When BaAlP2O8 [#164] is calculated with DFT-HSE06, the energy of formation is -2.6 eV per atom.
We ran DFT-PBEsol on neutral Va_Al (next to 8 Al and 4 Ta) in Ta2CuAl5 [#123] (32-atom cell, μi = μi(pure element)) and found that its defect formation energy is 3.1 eV.
When A15 Nb3Pt is calculated with AM05, the density of states within about 0.4 eV of the Fermi level is 1.114 states/eV per atom.
When NdRhSi3 [#107] is calculated with DFT-r2SCAN, the density of states within about 0.2 eV of the Fermi level is 0.394 states/eV per atom, the spin polarisation near the Fermi level is 24.03 % and the largest spin moment on one atom is 2.804 μB.
We ran SCAN on Ga5AlN3As3 [#157] and found that its density of states within about 0.4 eV of the Fermi level is 0.113 states/eV per atom.
We ran DFT-PBEsol on a (10-10) slab of Ca3Mg4Y2 [#164] (9.5 Å thick) and found that its surface energy is 0.9 J/m².
We ran r²SCAN+D3(BJ) on Ta2TiPt2Se10 [P1] and found that its lattice constant a is 3.584 Å, its lattice constant b is 8.657 Å and its lattice constant c is 11.11 Å.
We ran DFT-r2SCAN on a (001) slab of HfVO4 [#14] (14.6 Å thick) and found that its net moment is 0.2 μB per atom.
We ran MS-B86bl on Ca_Ba in trigonal barium disilicide (doped with 16.7% calcium) and found that its density of states within about 0.4 eV of the Fermi level is 0.234 states/eV per atom.
We ran DFT-HSE06 on a neutral F vacancy in K4H3F [I4/mmm] (32-atom cell, from the pure elements) (remark: doubtful: it includes the strain energy of another functional's geometry) and found that its defect formation energy is 6.3 eV.
When Sn_Ga (14-fold site) in CrCo4Ga3 [#123] (doped with 8.33% tin) is calculated with DFT-PBEsol, the density of states within about 0.4 eV of the Fermi level is 0.707 states/eV per atom, the net spin moment of the cell is 14.6 μB and the largest spin moment on one atom is 1.570 μB.
When Y2Ir3PdGa4 [#21] is calculated with DFT-r2SCAN, the density of states within about 0.4 eV of the Fermi level is 0.513 states/eV per atom.
We ran mBEEF on a (110) film of aluminum selenide (about 7 Å thick, with tellurium in place of the outermost selenium) and found that its ionization potential is 6.2 eV.
We ran SOGGA on a neutral Ir vacancy in NbRuIr2 [P4/mmm] (32-atom cell, from the pure elements) (remark: doubtful: it includes the strain energy of another functional's geometry) and found that its defect formation energy is 4.0 eV.
We ran DFT-r2SCAN on Ca3Au4Ge2 [#12] and found that its volume is 22 Å³ per atom.
We ran DFT-PBEsol on La4BiAsPTe [#10] and found that its density of states within about 0.4 eV of the Fermi level is 0.346 states/eV per atom and its energy of mixing from La4BiAs2Te and La4BiP2Te in the P2/m structure is 1.104 meV/atom.